compound & space group & system & method & remark & result & experiment \\
\hline
Cu1 Mg1 S1 Se1 & P3m1 & - & DFT (PBE) & - & density 3.721 g/cm³; mean distance to the nearest neighbour 2.363 Å; lattice constant a 3.936 Å; lattice constant c 6.614 Å; mean distance from the Cu site to its 4 nearest neighbours 2.395 Å & - \\
Ge2 Ni2 Pt4 Si1 & Amm2 & biaxial ε$_{∥}$ = -3%, (001) plane & DFT (PBE) & - & density of states within about 0.2 eV of the Fermi level 0.230 states/eV per atom & - \\
Ag2Cu3InSn2 & Pm & +2% biaxial strain in the (100) plane & DFT (r2SCAN) & - & longest distance from Cu to its first shell of neighbours 2.989 Å; strain normal to the (100) plane -1.972 % & - \\
Rh & - & pressurized to 15 GPa & MS2 & - & computed band gap 0.0 eV & Rh (Fm-3m) at ambient pressure: band gap 0 eV (a metal, no gap) \\
HfSiTe & P4/nmm & - & PBE+D3(BJ) & without LO-TO splitting & top optical phonon 326 cm⁻¹ & - \\
LaAgO2 & R-3m & - & DFT (r2SCAN) & - & volume 19 Å³ per atom & - \\
C2 Hf3 N1 & C2/m & biaxial ε$_{∥}$ = +1.5%, (010) plane & DFT (r2SCAN) & - & longest distance from Hf to its first shell of neighbours 2.345 Å; strain normal to the (010) plane -0.662 % & - \\
Ge1 N4 Sn2 & Pm & pressurized to 4 GPa & DFT (PBEsol) & - & longest distance from Sn to its first shell of neighbours 2.119 Å; change in volume -3.984 % & - \\